r2SCAN+U run on Li₄Mn₂V₃Sb₃O₁₆ [#8] finished: density = 4.78 g/cm³, energy above competing phases = 67 meV/atom
r²SCAN run on CoFeV₅N₇ [#156] finished: density = 6.59 g/cm³, energy above competing phases = 65 meV/atom, cohesive energy = 5.67 eV/atom, states at Fermi level = 0.24 per eV per atom